Within r2SCAN, silver titanium sulfide (AgTiS2) (P63/mmc, no. 194) is found to have a Re(ε) at 633 nm of 2.4 and an optical dielectric constant (imaginary part, 633 nm) of 7.4.